Simulation summary

crystal; functional; shortest film–substrate distance [Å]; interface dipole potential step ΔV [eV]
hexagonal close-packed Lu (10-10)/tetragonal AlInP2 (100) [zincblende (110)] junction; r²SCAN+rVV10; 2.64; -0.84
Pm-3m ScPt(110) on Fm-3m Rb2Se(110); r²SCAN+rVV10; 2.92; 1.99